When an O atom (bonded to 1 Ga and 2 Zn; 3.42 Å from the defect) at interstitial H (charge +1; as a hydroxyl; nearest metals Ga at 2.4 Å, Zn at 2.4 Å, Ga at 3.0 Å, Zn at 3.1 Å and Zn at 3.5 Å) in amorphous Ga-Zn-O with Ga:Zn = 1:1 is calculated with HSE06 on r²SCAN geometries (remark: such values missed their lab check; a learned potential made the glass; the sign means little, as η is near 1), the NQCC C_Q for ¹⁷O is 4.50 MHz. When an O atom (bonded to 3 Ga; 2.68 Å from the defect) at an O vacancy holding one H (charge +1; as H on metal; the missing O was bonded to 1 In and 2 Ga; nearest metals Ga at 1.6 Å, In at 2.3 Å, Ga at 2.7 Å, Ga at 2.9 Å and Ga at 3.2 Å) in amorphous In-Ga-O with In:Ga = 1:5 is calculated with LAK on r²SCAN geometries (remark: such values missed their lab check; a learned potential made the glass; includes a lasting rearrangement of the glass), the NQCC C_Q for ¹⁷O is 3.81 MHz. When an O atom (bonded to 3 In and 1 Ga; 3.52 Å from the defect) at an O vacancy holding one H (charge -1; as H on metal; the missing O was bonded to 1 In, 1 Ga and 2 Zn; nearest metals Ga at 2.0 Å, Zn at 2.1 Å, Zn at 2.1 Å, In at 2.5 Å and Ga at 3.3 Å) in non-crystalline In–Ga–Zn oxide with [In]:[Ga]:[Zn] = 3:1:2 is calculated with r2SCAN meta-GGA (remark: such values missed their lab check; a learned potential made the glass; it may ionize in a larger cell; metals trap two of the electrons, and in HSE06 such forms are almost never as stable as charge +1), the NQCC C_Q for ¹⁷O is -1.43 MHz and the EFG asymmetry parameter η is 0.25. When an O atom (bonded to 3 In and 1 Ga; 3.06 Å from the defect) at an O vacancy holding one H (charge +1; as H on metal; the missing O was bonded to 1 In and 2 Ga; nearest metals Ga at 1.6 Å, In at 2.2 Å, Ga at 2.8 Å, In at 3.4 Å and Ga at 3.6 Å) in amorphous In-Ga-O with In:Ga = 1:1 is calculated with HSE06 on r²SCAN geometries (remark: such values missed their lab check; a learned potential made the glass; includes a lasting rearrangement of the glass), the NQCC C_Q for ¹⁷O is 2.11 MHz. When an O atom (bonded to 1 Ga and 3 Zn at 1.87 to 2.09 Å) (the higher in coupling of 2 such) in amorphous Ga-Zn oxide (Ga:Zn = 1:5) (defect-free, quenched sample 4) is calculated with LAK on r²SCAN geometries (remark: such values missed their lab check; a learned potential made the glass; the sign means little, as η is near 1), the NQCC C_Q for ¹⁷O is 2.62 MHz. When an O atom (bonded to 1 In and 3 Zn; 3.99 Å from the defect) at interstitial H (charge -1; as H on metal; nearest metals Zn at 1.6 Å, In at 1.9 Å, Zn at 2.1 Å, Zn at 2.6 Å and Zn at 3.2 Å) in amorphous In-Zn-O with In:Zn = 1:2 is calculated with r2SCAN meta-GGA (remark: such values missed their lab check; a learned potential made the glass; usually not the lowest form at this charge), the NQCC C_Q for ¹⁷O is -2.20 MHz and the EFG asymmetry parameter η is 0.69. We ran r²SCAN with semicore states on an O atom (bonded to 3 Ga at 1.83 to 1.88 Å) in amorphous In-Ga-Zn oxide (In:Ga:Zn = 3:2:1) (defect-free, quenched sample 8) (remark: such values missed their lab check; a learned potential made the glass) and found that its NQCC C_Q for ¹⁷O is 5.73 MHz. We ran LAK on r²SCAN geometries on an O atom (bonded to 3 Ga; 2.91 Å from the defect) at an O vacancy with two H 3.5 and 4.1 Å away (charge 0; as two H on metals; the missing O was bonded to 1 In and 2 Ga; the metals nearest to the vacant site are Ga at 2.0 Å, In at 2.0 Å, Ga at 2.3 Å, In at 3.0 Å and In at 3.5 Å) in amorphous In-Ga oxide (In:Ga = 1:2) (remark: such values missed their lab check; a learned potential made the glass) and found that its NQCC C_Q for ¹⁷O is 5.67 MHz. We ran HSE06 on r²SCAN geometries on an O atom (bonded to 4 In and 1 Zn; to 3 In and 1 Zn without the defect; 3.10 Å from the defect) at an O vacancy (charge 0; the missing O was bonded to 3 In and 1 Zn; nearest metals In at 1.6 Å, Zn at 1.8 Å, In at 2.0 Å, In at 2.9 Å and In at 3.7 Å) in amorphous In-Zn-O with In:Zn = 2:1 (remark: such values missed their lab check; a learned potential made the glass; includes a lasting rearrangement of the glass) and found that its NQCC C_Q for ¹⁷O is 1.31 MHz. We ran r2SCAN meta-GGA on an O atom (neighbours Ga at 1.92 Å (which has 5 O), Zn at 2.02 Å (4 O), In at 2.20 Å (4 O), In at 2.21 Å (6 O); 3.21 Å from the defect) at an O vacancy holding one H (charge -1; as H on metal; the missing O was bonded to 2 In and 2 Zn; nearest metals Zn at 1.8 Å, In at 1.9 Å, In at 1.9 Å, Zn at 2.5 Å and Zn at 3.1 Å) in amorphous In-Ga-Zn oxide (In:Ga:Zn = 5:1:6) (remark: such values missed their lab check; a learned potential made the glass; the structure isn't a minimum in HSE06; metals trap two of the electrons, and in HSE06 such forms are almost never as stable as charge +1) and found that its NQCC C_Q for ¹⁷O is -1.74 MHz and its EFG asymmetry parameter η is 0.16. We ran r2SCAN meta-GGA on an O atom (bonded to 4 Zn; 3.40 Å from the defect) at interstitial H (charge +1; as a hydroxyl; nearest metals Zn at 2.5 Å, Zn at 2.5 Å, Zn at 2.6 Å, Ga at 3.1 Å and In at 3.6 Å) in non-crystalline In–Ga–Zn oxide with [In]:[Ga]:[Zn] = 1:3:6 (remark: such values missed their lab check; a learned potential made the glass; includes a lasting rearrangement of the glass) and found that its NQCC C_Q for ¹⁷O is 1.91 MHz and its EFG asymmetry parameter η is 0.59. We ran r2SCAN meta-GGA on an O atom (bonded to 1 In, 1 Ga and 2 Zn; 3.62 Å from the defect) at interstitial H (charge -1; as H on metal; nearest metals Ga at 1.6 Å, Zn at 1.8 Å, Ga at 3.1 Å, In at 3.2 Å and Ga at 3.3 Å) in non-crystalline In–Ga–Zn oxide with [In]:[Ga]:[Zn] = 1:3:2 (remark: such values missed their lab check; a learned potential made the glass; usually not the lowest form at this charge) and found that its NQCC C_Q for ¹⁷O is 2.49 MHz and its EFG asymmetry parameter η is 0.50. We ran r2SCAN meta-GGA on an O atom (bonded to 1 Ga and 3 Zn; 3.45 Å from the defect) at interstitial H (charge +1; as a hydroxyl; nearest metals Zn at 2.2 Å, Ga at 2.5 Å, Zn at 2.5 Å, Zn at 2.9 Å and Ga at 3.0 Å) in amorphous Ga-Zn-O with Ga:Zn = 1:2 (remark: such values missed their lab check; a learned potential made the glass) and found that its NQCC C_Q for ¹⁷O is -2.65 MHz and its EFG asymmetry parameter η is 0.42. When an O atom (bonded to 3 Ga; 3.33 Å from the defect) at an O vacancy (charge +2; the missing O was bonded to 3 Ga; nearest metals Ga at 1.8 Å, Ga at 2.1 Å, Ga at 2.4 Å, Ga at 2.8 Å and Ga at 3.3 Å) in Ga₂O₃ (amorphous) is calculated with HSE06 on r²SCAN geometries (remark: such values missed their lab check; a learned potential made the glass; the structure isn't a minimum in HSE06; includes a lasting rearrangement of the glass), the NQCC C_Q for ¹⁷O is 4.97 MHz. We ran r2SCAN meta-GGA on an O atom (bonded to 3 In; to 4 In without the defect; 2.71 Å from the defect) at interstitial H (charge -1; as a hydroxyl; nearest metals In at 2.6 Å, In at 2.7 Å, In at 2.7 Å, In at 2.8 Å and In at 2.9 Å) in In₂O₃ (amorphous) (remark: such values missed their lab check; a learned potential made the glass; it may ionize in a larger cell; metals trap two of the electrons, and in HSE06 such forms are almost never as stable as charge +1; includes a lasting rearrangement of the glass) and found that its NQCC C_Q for ¹⁷O is 4.65 MHz and its EFG asymmetry parameter η is 0.29. We ran r2SCAN meta-GGA on an O atom (bonded to 1 In and 3 Ga; to 3 Ga without the defect; 2.70 Å from the defect) at an O vacancy holding one H (charge -1; as H on metal; the missing O was bonded to 2 In and 2 Ga; nearest metals In at 1.6 Å, In at 2.1 Å, Ga at 2.2 Å, Ga at 2.3 Å and Zn at 3.4 Å) in amorphous In-Ga-Zn oxide (In:Ga:Zn = 2:3:1) (remark: such values missed their lab check; a learned potential made the glass; metals trap two of the electrons, and in HSE06 such forms are almost never as stable as charge +1) and found that its NQCC C_Q for ¹⁷O is 3.47 MHz and its EFG asymmetry parameter η is 0.20.